According to PBEsol, Ag2In2GeO6 (C2/m, No. 12) has an elastic Debye temperature of 298.2 K.
At the PBEsol level, La6GeSe5 (C2/m) shows an elastic Debye temperature of 264.9 K.